Compound; Space group; Case; Functional; Result
Ru2Pt; R32; -; LDA; average DOS within approximately ±0.4 eV of the Fermi level 1.162 states/eV per atom
IrPd2NiGe2; P-4m2; (001) slab, 6.4 Å thin film; PET-OMat-S (machine-learned potential); surface energy σ 1.08 J/m2